First-principles data

* (111)-oriented germanium in which every top surface atom carries one H atom, etch step (*Ge)3GeH + N2O(g) → (*Ge)2GeH-O-*Ge + N2(g) (N2O inserting O into the Ge-Ge back bond), 1.25 nm² cell: transition-state theory on HSE06-D3(BJ)//r2SCAN+rVV10 (remark: r2SCAN+rVV10 missed its lab check on barriers; a lower path may exist) common logarithm of the rate in s⁻¹ per empty site for crossing the barrier from the gas at 1 Torr and 25 °C -35.4, common logarithm of the rate in s⁻¹ per empty site for crossing the barrier from the gas at 1 Torr and 250 °C -18.6, common logarithm of the rate in s⁻¹ per empty site for crossing the barrier from the gas at 1 Torr and 600 °C -9.5, log10 of the rate constant in s⁻¹ for reaction from the adsorbed state at 25 °C -28.4, log10 of the rate constant in s⁻¹ for reaction from the adsorbed state at 250 °C -10.8
* fluorinated α-Al2O3(0001), with 15.3 F per nm², ligand transfer F* + TaCl5 → Cl* + TaFCl4, which hands Cl to a top Al atom (originally bonded to 3 O and 3 F), 1.37 nm² cell: transition-state theory on HSE06-D3(BJ)//r2SCAN+rVV10 (remark: r2SCAN+rVV10 missed its lab check on barriers; a lower path may exist; a surface atom is also pulled from its site; the products lie above the transition state) log10 of the pseudo-first-order rate constant in s⁻¹ per free site, from the gas at 1 Torr and 150 °C -21.6, log10 of the pseudo-first-order rate constant in s⁻¹ per free site, from the gas at 1 Torr and 250 °C -17.3, log10 of the pseudo-first-order rate constant in s⁻¹ per free site, from the gas at 1 Torr and 350 °C -14.3, log10 of the rate constant (s⁻¹) from the adsorbed state at 150 °C -15.5, log10 of the rate constant (s⁻¹) from the adsorbed state at 250 °C -10.1, log10 of the rate constant (s⁻¹) from the adsorbed state at 350 °C -6.4
* otherwise H-covered 4H-SiC(0001) with bilayer steps, reaction H(g) + CH3* → CH4(g) (abstraction by a radical) at a surface C atom at a step's edge, a neighbouring C bears H, 2.62 nm² cell: transition-state theory on rev-vdW-DF2//r2SCAN+rVV10 (remark: r2SCAN+rVV10 missed its lab check on barriers) lg(r/s⁻¹) per free surface site, gas → TS, 1 Torr, 1100 °C 2.5, lg(r/s⁻¹) per free surface site, gas → TS, 1 Torr, 1350 °C 2.9, lg(r/s⁻¹) per free surface site, gas → TS, 1 Torr, 1600 °C 3.3
* diamond(100)-(2×1), with one F on each dimer atom, etch step (*C)2(*CF)CF + F(g) → (*C)2CF2 + *CF• (F• breaking the C-C dimer bond), 1.01 nm² cell: transition-state theory on HSE06-D3(BJ)//r2SCAN+rVV10 with a CCSD(T) cluster correction (remark: this method missed its lab check on barriers; semilocal DFT tends to lower or remove radicals' barriers) log10 of the pseudo-first-order rate constant in s⁻¹ per free site, from the gas at 1 Torr and 25 °C -48.6, log10 of the pseudo-first-order rate constant in s⁻¹ per free site, from the gas at 1 Torr and 250 °C -26.1, log10 of the pseudo-first-order rate constant in s⁻¹ per free site, from the gas at 1 Torr and 600 °C -14.2
* (101)-oriented SiO₂ in the alpha-cristobalite phase with 4.9 surface F atoms per nm², etch step (*O)3SiF + H(g) → (*O)2SiF• + *OH (H• breaking the Si-O back bond, from the O side), 1.63 nm² cell: transition-state theory on r2SCAN+rVV10 (remark: this method missed its lab check on barriers; a lower path may exist; semilocal DFT tends to lower or remove radicals' barriers) common logarithm of the rate in s⁻¹ per empty site for crossing the barrier from the gas at 1 Torr and 25 °C -22.3, common logarithm of the rate in s⁻¹ per empty site for crossing the barrier from the gas at 1 Torr and 250 °C -10.5, common logarithm of the rate in s⁻¹ per empty site for crossing the barrier from the gas at 1 Torr and 600 °C -4.2
* H-terminated Si₀.₅Ge₀.₅(100)-(2×1) with one H per dimer atom, reaction Si-H* + InMe3 → Si-InMe2* + CH4 (ligand exchange on a hydrogen-ended surface), 1.22 nm² cell: transition-state theory on ωB97M-V//r2SCAN+rVV10 with a CCSD(T) cluster correction (remark: not checked against measurements; one random arrangement of the alloy) lg(r/s⁻¹) per free surface site, gas → TS, 1 Torr, 100 °C -10.5, lg(r/s⁻¹) per free surface site, gas → TS, 1 Torr, 200 °C -8.3, lg(r/s⁻¹) per free surface site, gas → TS, 1 Torr, 300 °C -6.9, lg(r/s⁻¹) per free surface site, gas → TS, 1 Torr, 400 °C -5.8, log10 of the rate constant in s⁻¹ from the adsorbed state at 100 °C -5.0, log10 of the rate constant in s⁻¹ from the adsorbed state at 200 °C -1.3
* OH-covered amorphous HfO₂ (6.7 nm⁻²), etch step *Hf + *OH + HCl(g) → *Hf-Cl + H2O(g) (HCl turning OH into H2O), 1.19 nm² cell: transition-state theory on RPBE//r2SCAN+rVV10 (remark: not checked against measurements; a barrierless path may exist; a higher saddle may lie on the way; a lower path may exist; one patch of a glass that a learned potential made; the products lie above the transition state; the saddle covers only a later part of the step) log10 of the pseudo-first-order rate constant in s⁻¹ per free site, from the gas at 1 Torr and 250 °C 2.3, log10 of the pseudo-first-order rate constant in s⁻¹ per free site, from the gas at 1 Torr and 600 °C 2.0, log10(k [s⁻¹]) from the initial minimum at 25 °C 11.0
* amorphous InGaZnO4 with 6.9 OH per nm², reaction O-H* + SiCl4 → O-SiCl3* + HCl (first ligand exchange), 1.16 nm² cell: transition-state theory on r2SCAN+rVV10 (remark: this method missed its lab check on barriers; a higher saddle may lie on the way; one patch of a glass that a learned potential made) log_10 r for barrier crossing from the gas phase (r in s⁻¹ per unoccupied site, p = 1 Torr, T = 200 °C) 3.6, log_10 r for barrier crossing from the gas phase (r in s⁻¹ per unoccupied site, p = 1 Torr, T = 300 °C) 3.2, log_10 r for barrier crossing from the gas phase (r in s⁻¹ per unoccupied site, p = 1 Torr, T = 400 °C) 2.9, log10 of the rate constant (s⁻¹) for reaction from the adsorbed state at 100 °C 1.7, log10 of the rate constant (s⁻¹) for reaction from the adsorbed state at 200 °C 4.4, log10 of the rate constant (s⁻¹) for reaction from the adsorbed state at 300 °C 6.1